First-principles data

| Compound | Symmetry | Case | Method | Remark | Result |
|---|---|---|---|---|---|
| YScO2(O2) | Cm | - | r²SCAN | - | electron polaron effective mass 6.1 m₀ |
| β-HgS | - | p-type conduction | HSE06 + spin-orbit coupling | - | Seebeck coefficient S at T = 600 K and doping concentration 1e+18 cm⁻³ 163 μV/K; Seebeck coefficient S at T = 600 K and doping concentration 1e+19 cm⁻³ 435 μV/K; Seebeck coefficient S at T = 600 K and doping concentration 1e+20 cm⁻³ 252 μV/K; Seebeck coefficient S at T = 600 K and doping concentration 1e+21 cm⁻³ 94 μV/K |
| monolayer SnSb₂Te₄ stacked on monolayer Bi₂Se₃ | - | - | HSE06 with a spin-orbit shift | unreliable, as it has next to no gap | computed energy gap of Bi₂Se₃ 0.792 eV; computed energy gap of SnSb₂Te₄ 0.585 eV |
| Y₄IrAl₃ | No. 25 | 193Ir Mössbauer spectroscopy | r²SCAN | - | quadrupole splitting ΔEQ of Ir 3.82 mm/s; main component Vzz of the EFG tensor at Ir 22.6 ×10²¹ V/m²; ηQ(Ir) 0.78 |
| SrPb₂OsO₆ | No. 14 | - | r²SCAN | - | main component Vzz of the EFG tensor at Os -7.72 ×10²¹ V/m²; ηQ(Os) 0.65; absolute value of the nuclear quadrupole coupling constant of osmium 161 MHz; highest ν_NQR(Os) 85.6 MHz |
| RbFeO2 | Pbca | - | r²SCAN | - | magnon band width 176 meV; spin-wave velocity vsw (maximum) 55 km s⁻¹ |
| Pd2IrSe2 | Ibam | 193Ir Mössbauer spectrum | r²SCAN | - | quadrupole splitting ΔEQ of Ir 1.43 mm/s; main component Vzz of the EFG tensor at Ir 9.16 ×10²¹ V/m²; ηQ(Ir) 0.28 |
| MgGe0.125Si0.875As2 | I-42d | random alloy | HSE06 | - | computed band gap bowing parameter 0.04 eV |
| La2AlN3 | C2/c | - | r2SCAN + spin-orbit coupling | - | S_undoped(900 K) -549 μV/K |
| Ba₂Cu₂Cd₂S₅ | No. 12 | point defect V_Cu | DD-RSH-CAM | further charges may be stable | (0/-) acceptor level above the valence band 0.84 eV; (0/-) acceptor level below the conduction band 1.93 eV |
| TaPd2Au | Pmmm | - | r²SCAN | - | ηQ(Ta) 0.44 |
| MnCu₄Au₅ | No. 123 | - | r2SCAN + spin-orbit coupling | - | magnetocrystalline anisotropy constant -0.76 MJ/m³; MAE -0.71 meV per magnetic atom |